DFT results

Q: What does r²SCAN give for Zn diffusion in the Σ9 symmetric tilt grain boundary of fcc Al with (221) boundary plane and [11̄0] tilt axis (remark: this method missed its lab check)?
A: The segregation energy referenced to the solute's lowest-energy site in bulk Al (negative values favor segregation) is -0.15 eV.